formula & case & theory & remark & average length of the stretching bonds [Å] & Cartesian harmonic force constant k coupling the two atoms along their bond [eV/Å²] & participation of the named motion in the band [%] \\
\hline
α-cristobalite SiO2(101) with 4.9 single silanols per nm² & band of the antisymmetric Si-C stretch of CH3 bonded to Si (mixed with the rock of CH3 bonded to Si; skeletal bend at Si bonded to two C, N and O; one mode per cell) at the reacting site after the step O-H* + SiMe3(NEt2) → O-SiMe2(NEt2)* + CH4, 1.6 nm² cell & r2SCAN+rVV10 & the product may have lower forms & 1.854 & 15.6 & 52 \\